Computed values

When BaVSbO6 in P-31c is calculated with r²SCAN, the ratio of bulk modulus to shear modulus is 2.57, the longitudinal sound velocity v_L is 5.43 km/s, the v_t is 2.75 km/s, the Debye sound velocity v_D is 3.08 km/s, the Debye temperature θ_D is 373 K and the minimum phonon thermal conductivity is 1.0 W m⁻¹ K⁻¹.

When CoPtSn4 in R-3m is calculated with r²SCAN (remark: metallic, and in good metals electrons carry most of the heat), the ratio of bulk modulus to shear modulus is 2.76, the longitudinal sound velocity v_L is 4.05 km/s, the v_t is 2.00 km/s, the Debye sound velocity v_D is 2.25 km/s, the Debye temperature θ_D is 243 K and the minimum phonon thermal conductivity is 0.59 W m⁻¹ K⁻¹.

We ran r²SCAN+rVV10 on C4H11BBrF4N in P2_1/m and found that its ratio of bulk modulus to shear modulus is 1.96, its longitudinal sound velocity v_L is 3.76 km/s, its v_t is 2.07 km/s, its Debye sound velocity v_D is 2.31 km/s, its Debye temperature θ_D is 331 K and its minimum phonon thermal conductivity is 1.0 W m⁻¹ K⁻¹.

We ran r²SCAN on CoInTiS3 in P2_1/m and found that its ratio of bulk modulus to shear modulus is 1.44, its longitudinal sound velocity v_L is 3.77 km/s, its v_t is 2.26 km/s, its Debye sound velocity v_D is 2.50 km/s, its Debye temperature θ_D is 272 K and its minimum phonon thermal conductivity is 0.62 W m⁻¹ K⁻¹.

We ran r²SCAN on BiMoO4F in C2/m and found that its ratio of bulk modulus to shear modulus is 3.69, its longitudinal sound velocity v_L is 3.45 km/s, its v_t is 1.54 km/s, its Debye sound velocity v_D is 1.74 km/s, its Debye temperature θ_D is 198 K and its minimum phonon thermal conductivity is 0.54 W m⁻¹ K⁻¹.

When Ti5ZnSb2 in I4/mcm is calculated with r²SCAN (remark: metallic, and in good metals electrons carry most of the heat), the ratio of bulk modulus to shear modulus is 1.76, the longitudinal sound velocity v_L is 5.85 km/s, the v_t is 3.32 km/s, the Debye sound velocity v_D is 3.69 km/s, the Debye temperature θ_D is 423 K and the minimum phonon thermal conductivity is 1.0 W m⁻¹ K⁻¹.

When Ag2Au7 in P-31m is calculated with r²SCAN (remark: metallic, and in good metals electrons carry most of the heat), the ratio of bulk modulus to shear modulus is 6.22, the longitudinal sound velocity v_L is 3.21 km/s, the v_t is 1.17 km/s, the Debye sound velocity v_D is 1.32 km/s, the Debye temperature θ_D is 152 K and the minimum phonon thermal conductivity is 0.46 W m⁻¹ K⁻¹.

We ran r²SCAN on filled skutterudite PrFe4P12 (remark: metallic, and in good metals electrons carry most of the heat) and found that its ratio of bulk modulus to shear modulus is 1.27, its longitudinal sound velocity v_L is 8.09 km/s, its v_t is 5.01 km/s, its Debye sound velocity v_D is 5.53 km/s, its Debye temperature θ_D is 684 K and its minimum phonon thermal conductivity is 1.7 W m⁻¹ K⁻¹.

We ran r²SCAN on SrMg5P4 in P-3m1 and found that its ratio of bulk modulus to shear modulus is 1.77, its longitudinal sound velocity v_L is 6.47 km/s, its v_t is 3.67 km/s, its Debye sound velocity v_D is 4.08 km/s, its Debye temperature θ_D is 438 K and its minimum phonon thermal conductivity is 1.0 W m⁻¹ K⁻¹.

When MnRuIrSi in F-43m is calculated with r²SCAN (remark: metallic, and in good metals electrons carry most of the heat), the ratio of bulk modulus to shear modulus is 2.15, the longitudinal sound velocity v_L is 5.94 km/s, the v_t is 3.19 km/s, the Debye sound velocity v_D is 3.56 km/s, the Debye temperature θ_D is 450 K and the minimum phonon thermal conductivity is 1.2 W m⁻¹ K⁻¹.

When LaNi5Zn7 in Imm2 is calculated with r²SCAN (remark: metallic, and in good metals electrons carry most of the heat), the ratio of bulk modulus to shear modulus is 2.79, the longitudinal sound velocity v_L is 4.73 km/s, the v_t is 2.33 km/s, the Debye sound velocity v_D is 2.61 km/s, the Debye temperature θ_D is 324 K and the minimum phonon thermal conductivity is 0.90 W m⁻¹ K⁻¹.

When Zr2TaSe6 in C2/m is calculated with r²SCAN+rVV10 (remark: metallic, and in good metals electrons carry most of the heat), the ratio of bulk modulus to shear modulus is 1.87, the longitudinal sound velocity v_L is 3.17 km/s, the v_t is 1.77 km/s, the Debye sound velocity v_D is 1.97 km/s, the Debye temperature θ_D is 201 K and the minimum phonon thermal conductivity is 0.44 W m⁻¹ K⁻¹.